Formula	System	Functional	Remark	Result
clean (110) surface of molybdenum	reaction InMe3 → InMe2* + Me* (InMe3 = trimethylindium) at a full inhibitor layer of (dimethylamino)trimethylsilane (bound by SiMe3(NMe2) → SiC5H14N* + ½ H2; 2.0 per nm²), 1.54 nm² cell	rev-vdW-DF2//r2SCAN+rVV10	not checked against measurements; other bonds change too; the inhibitors move aside, over an unknown barrier	final-state energy with products adsorbed, relative to reactants at infinite separation -1.80 eV
reaction RuO(EtCp)* → RuO* + (EtCp)* on Ru(10-15)	-	optB88-vdW//rev-vdW-DF2	this method puts whole depositions too far uphill	ΔEr (each adsorbed species calculated separately) -0.49 eV
HfO2(-111) (monoclinic phase, bare surface)	ligand transfer O* + SOCl2 → O-SOCl* + Cl*, which hands Cl to a top Hf atom (originally bonded to 6 O), 1.31 nm² cell	r2SCAN+rVV10	not checked against measurements; the ligand ends on another atom	reaction energy relative to the separated reactants -3.23 eV
amorphous Si3N4 with 4.3 NH2 and 4.3 NH per nm²	reaction N-H* + Hf(OiPr)4 → N-Hf(OiPr)3* + iPrOH (Hf(OiPr)4 = tetraisopropoxohafnium), 2.33 nm² cell	rev-vdW-DF2//r2SCAN+rVV10	not checked against measurements; its edge-sharing tetrahedra may be unusually reactive; one patch of a glass that a learned potential made; the slab has a lower form	final-state energy with products adsorbed, relative to reactants at infinite separation -0.95 eV; E(separated products) − E(separated reactants) -0.42 eV; by-product desorption energy 0.52 eV
Pt(111) with 0.9 Br per nm² on its terrace	etch step *Pt + *Br → PtBr(g) (the Pt is an adatom, and takes Br from the terrace), 1.07 nm² cell	r2SCAN+rVV10	not checked against measurements; another form of the site takes a further ligand with no barrier; its electronic state is in doubt; the open-shell product is less sure	reaction energy to the separated products 4.37 eV
amorphous SiO2 with a surface OH concentration of 4.1 per nm²	reaction O-H* + O-AlMe(OiPr)* → (O)2Al(OiPr)* + CH4 (later ligand exchange; following O-H* + AlMe2(OiPr) → O-AlMe(OiPr)* + CH4; the grafted Al is bonded to one O and one OH of the surface), 1.45 nm² cell	rev-vdW-DF2//r2SCAN+rVV10	not checked against measurements; one patch of a glass that a learned potential made	reaction energy to the separated products -0.03 eV; reaction energy to separated products at the most favorable site found -0.14 eV
otherwise H-covered 4H-SiC(0001)	reaction SiCl2(g) → SiCl2* (addition to dangling bonds; the Si atom bridges the two sites) at two neighbouring top atoms (bare Si and bare Si), 0.98 nm² cell	RPBE//r2SCAN+rVV10	not checked against measurements; its electronic state is in doubt	reaction energy from separated reactants to product -2.10 eV
the reaction SiCl2CH3* → SiClCH3* + Cl* on Ir(111)	-	optB88-vdW//rev-vdW-DF2	not checked against measurements	ΔEr (each adsorbed species calculated separately) -0.29 eV
amorphous Al2SiO5	reaction Al-O + H2O → Al-OH + H-O of one molecule with one Al-O bond, at one 1.87 Å bond picked as typical, with the attacked Al bonded to 5 O, and the leaving O to 4 Al at angles of 84°, 123° and 138° to the bond	rev-vdW-DF2 on r2SCAN+rVV10 geometries	the same calculation in r2SCAN+rVV10 missed its lab check on reaction energies; a learned potential made the glass; other bonds change too; the search is unsure in glasses with a metal	reaction energy relative to the gas-phase molecule and the pristine glass (negative = exothermic) 0.77 eV
C2* → 2 C* on the Si-terminated NiSi2(111) surface	-	RPBE//rev-vdW-DF2	not checked against measurements	ΔEr (each adsorbed species calculated separately) 1.64 eV
the reaction Rh(acac)* → Rh(CH3C(O)CHC(CH2)O)* + H* on Rh(211)	acac: acetylacetonate	r2SCAN+rVV10//rev-vdW-DF2	this method puts whole depositions too far uphill; the slab's lower magnetic state isn't used	ΔEr (each adsorbed species calculated separately) -0.66 eV
loss of one H atom from adsorbed CH3C(C)OH to the Cu(111) surface, leaving CH2C(C)OH* and H*	-	RPBE//rev-vdW-DF2	not checked against measurements	ΔEr (each adsorbed species calculated separately) 1.11 eV
otherwise hydrogen-terminated silicon (001)-2×1 surface in which the first atom shares its dimer with one gallium atom	reaction Cl* + H* → HCl(g) (recombinative desorption) at neighbouring atoms of two dimers in one row (Si-Cl and Si-H), no H on Ga, 2.36 nm² cell	rev-vdW-DF2//r2SCAN+rVV10	not checked against measurements	reaction energy to the separated products 3.01 eV; ΔE_rxn (adsorbed products, before desorption) 2.74 eV; product desorption energy 0.27 eV
Si(001)-(2×1), bare except at the reaction site	reaction PH2* → PH* + H* (decomposition of an adsorbed fragment; the group's H moves to a surface Si atom that is two bonds from its site, and its P atom bonds to a surface Si atom that is two bonds from its site) at the two atoms of one dimer (Si-PH2 and Si-H), 2.36 nm² cell	rev-vdW-DF2//r2SCAN+rVV10	not checked against measurements; a bare dimer is flat rather than buckled in some state; its electronic state is in doubt	reaction energy -0.11 eV
SiClN(CH3)2* → SiN(CH3)2* + Cl* on the Si-terminated C54-TiSi2(111) surface	-	r2SCAN+rVV10//rev-vdW-DF2	not checked against measurements	ΔEr (each adsorbed species calculated separately) 0.40 eV
splitting of chemisorbed SiClF2 into adsorbed SiF2 and a chlorine adatom on Si-terminated MoSi2(112) with the tetragonal structure	-	r2SCAN+rVV10//rev-vdW-DF2	not checked against measurements	ΔEr (each adsorbed species calculated separately) -0.20 eV
clean (100) surface of TiN	reaction [C2H3O2]* + Mo(MeCp)(CO)2(NO) → [C2H3O2]Mo(MeCp)(CO)(NO)* + CO (Mo(MeCp)(CO)2(NO) = dicarbonyl(methylcyclopentadienyl)(nitrosyl)molybdenum) at a full inhibitor layer of acetic acid (bound by AcOH → C2H3O2* + ½ H2; 5.6 per nm²), 1.78 nm² cell	rev-vdW-DF2//r2SCAN+rVV10	not checked against measurements; other bonds change too	final-state energy with products adsorbed, relative to reactants at infinite separation 1.70 eV; E(separated products) − E(separated reactants) 1.84 eV
the reaction SiCl3F* → SiCl3* + F* on Si-terminated PtSi(011) (axes b < a < c)	-	RPBE//rev-vdW-DF2	not checked against measurements	ΔEr (each adsorbed species calculated separately) -1.21 eV
the reaction Al(C2H5)(Cp)* → Al(C2H5)* + (Cp)* on Al-terminated Al3Ta(110)	-	rev-vdW-DF2	this method puts whole depositions too far uphill	ΔEr (each adsorbed species calculated separately) 0.09 eV
elementary step SiI3CH2CHCH2* → SiI2CH2CHCH2* + I* on the Si-terminated (011) surface of IrSi (axes b < a < c)	-	RPBE//rev-vdW-DF2	not checked against measurements	ΔEr (each adsorbed species calculated separately) -1.83 eV
breakdown of CH2C(O)CHC(C)O already adsorbed on cobalt (0001) into CH2C(O)CHCO* and adsorbed C	-	r2SCAN+rVV10//rev-vdW-DF2	not checked against measurements; its magnetic state may differ from rev-vdW-DF2's	ΔEr (each adsorbed species calculated separately) 0.81 eV
the reaction CH3Cl* → CH3* + Cl* on Mo/N-terminated β-Mo2N(001)	-	r2SCAN+rVV10//rev-vdW-DF2	not checked against measurements	ΔEr (each adsorbed species calculated separately) -2.07 eV
OH-terminated amorphous Al2O3 (7.2 OH nm⁻²)	reaction C10H23OSi* + H* → C10H24OSi at a full inhibitor layer of (dimethylamino)dimethyl(octyl)silane (bound by SiMe2(nOct)(NMe2) + H* → SiC10H23* + C2H7N; 2.7 per nm²), 1.11 nm² cell	HSE06-D3(BJ)//r2SCAN+rVV10	r2SCAN+rVV10 missed its lab check on layers' densities and losses; one patch of a glass that a learned potential made; the slab has a lower form	energy change of reaction, with the products still adsorbed 0.27 eV; reaction energy to the separated products 2.07 eV; by-product desorption energy 1.80 eV
elementary step Ta(CH3)3Cl2(ads) + Si(ads) → Ta(CH3)3Cl(ads) + SiCl(ads) on the Si-terminated (10-12) surface of TaSi2	-	r2SCAN+rVV10//rev-vdW-DF2	this method puts whole depositions too far uphill	ΔEr (each adsorbed species calculated separately) -0.11 eV